Simulation summary

Crystal & Symmetry & Functional & G-modulus [GPa] & Tensile modulus [GPa] & ν & Theoretical density [g cm⁻³] & B [GPa] & A^U \\
\hline
HfTiN (hafnium titanium nitride) & C2/m, no. 12 & DFT-r2SCAN & 91.0 & 234 & 0.29 & 9.53 & 182 & 3.2 \\
intermetallic Zr4AuGa & P4/mcc, no. 124 & DFT-r2SCAN & 34.7 & 94.9 & 0.37 & 8.41 & 118 & 1.1 \\